Simulation summary

tetragonal AlLa<sub>2</sub>Y (space group P4mm); rMS-RPBEl; V/N: 31.1 Å³/atom